Calculated properties

Compound; System; Theory; Remark; Result
clean Ge(111)-2×2 with adatoms; "reaction PH2C(CH3)3(g) → PH2* + C(CH3)3* (dissociative adsorption; PH2 goes to the Ge rest atom and C(CH3)3 to the Ge adatom) at an adatom and the nearest rest atom (bare Ge and bare Ge), 1.66 nm² cell"; rev-vdW-DF2//r²SCAN+rVV10; r2SCAN+rVV10 missed its lab check on barriers; "activation barrier from the adsorbed state 1.36 eV; TS energy vs. separated reactants 0.75 eV; effective energy barrier (largest climb from any state to any later state on the path) 1.36 eV"
a-SiO2 with 4.1 OH/nm²; etch step (*O)3Si(OH) + HF(g) + H2O(g) → (*O)2SiF(OH) + *OH + H2O(g) (HF breaking the Si-O back bond, with H2O as the proton's relay), at a site where one Si atom starts bonded to O at 1.60, O at 1.63, O at 1.64, O at 1.64 Å, 1.45 nm² cell; ωB97M-V//r²SCAN+rVV10 with a CCSD(T) cluster correction; "r2SCAN+rVV10 missed its lab check on barriers; a higher saddle may lie on the way; one patch of a glass that a learned potential made; one site of one small amorphous model; the surface is metastable, as it has a lower form"; "intrinsic activation energy (relative to the adsorbed reactant) 1.09 eV; ETS relative to the separated reactants -0.09 eV; activation energy of the reverse reaction, measured from the adsorbed products 0.51 eV"